According to r2SCAN, Pd at the Σ17 (410)[001] symmetric tilt grain boundary in fcc Cu (substituting for Cu 2.2 Å from the boundary plane, one solute atom per 0.79 nm²) (remark: this method missed its lab check) has a solute binding energy relative to a substitutional site in bulk Cu, negative if bound of -0.08 eV.